{"compound": "bixbyite In2O3", "space_group": "Ia-3", "system": "Hf on In's site next to a vacancy of In, charge -1, spin 1/2, on the In site with 6 O at a mean 2.18 Å and the In site with 6 O at a mean 2.19 Å, about C1 symmetry, nucleus: In with 6 O at 2.10 to 2.27 Å, 2.22 Å from the atom with the most spin", "method": "r²SCAN on HSE06 geometries", "remark": "this charge is never the stable one; the isotropic part lacks core polarization", "Fermi contact hyperfine parameter a of ¹¹⁵In [MHz]": -79.3, "axial component of the ¹¹⁵In hyperfine tensor, (A∥ − a_iso)/2 [MHz]": -2.75}
{"compound": "zinc-blende InP", "space_group": "F-43m", "system": "C on P's site next to P on In's site, charge 0, spin 1/2, about Cs symmetry, nucleus: In with 4 P at 2.56 to 2.58 Å, 2.58 Å from the atom with the most spin", "method": "r²SCAN on HSE06 geometries", "remark": "the isotropic part lacks core polarization; in a test radical the isotropic part was over 25% off the all-electron value", "Fermi contact hyperfine parameter a of ¹¹⁵In [MHz]": 222, "axial component of the ¹¹⁵In hyperfine tensor, (A∥ − a_iso)/2 [MHz]": 11.8}